DFT results

compound	symmetry	system	method	remark	hole mass (harmonic mean over directions) [m_e]
Sr2TiSnO6	P4/mmm	on the lattice of Ba2TiSnO6	GGA-PBE	doubtful	1.208